DFT results

Compound & System & Theory & Remark & Adsorption energy penalty vs. the clean surface (positive = weaker binding) [eV] \\
\hline
NO adsorbed on the Ir(111) surface with 1.9 preadsorbed Cp ligands per nm² & surface cell area 1.61 nm² & optB88-vdW//rev-vdW-DF2 & the same calculation in rev-vdW-DF2 missed its lab check on clean surfaces; the layer has a lower arrangement that the search missed; the clean surface's cell may differ in width & -0.07 \\
CH$_2$CHCHCH$_2$-precovered Ru(0001) (2.0 CH$_2$CHCHCH$_2$ per nm²) with adsorbed CH$_3$CH$_2$OH & surface cell area 1.02 nm² & rev-vdW-DF2 & this method missed its lab check on clean surfaces; it binds differently on the clean surface & 0.20 \\
MoCp(CO)2(NO) adsorbed on Mo(321) precovered with 6.6 CO per nm² & surface cell area 1.67 nm² & rev-vdW-DF2 & this method missed its lab check on clean surfaces; it may split as it lands & 1.32 \\